Calculated properties

Compound & Space group & Case & Theory & Remark & Result & measured \\
\hline
Y6As2PS3 & P-1 & Br substituting for S (site 2 of 2), 1 in 9 & LDA & - & N(E) within ~0.4 eV of EF 0.337 states/eV per atom & - \\
Hg4Mg8Te7SSe4 & P3m1 & - & PBEsol & - & E_f -0.7 eV/atom & - \\
Nb5HfB4 & #83 & - & PET-OMat-S (machine-learned potential) & - & E_f -0.6 eV/atom & - \\
TiNb2Ta3C6 & #1 & neutral vacancy on the carbon sublattice (site 5 of 6), 24-atom cell, chemical potentials of the pure elements & PET-MAD-S 1.6 (machine-learned potential) & - & formation energy E_f 0.9 eV & - \\
SiO2 & #12 & hydrogen dopant on an oxygen site (site 4 of 8), on 1 of 24 sublattice sites & optB88-vdW & doubtful: it includes the strain energy of another functional's geometry & substitutional energy 6.4 eV & - \\
W2VGeSi5 (100) surface & #42 & 6.8 Å thin film & HSE06 & doubtful & WF 4.1 eV & - \\
SnCsF3 & #62 & neutral vacancy on the fluorine sublattice (site 1 of 3), 40-atom cell, chemical potentials of the pure elements & SevenNet-0 (machine-learned potential) & - & formation energy E_f 4.1 eV & - \\
corundum-type V2O3 (10-11) surface & #167 & 4.0 Å thin film & PBEsol & doubtful & WF 4.3 eV & V2O3 (R-3c): work function 4.9 eV (average for clean surface) \\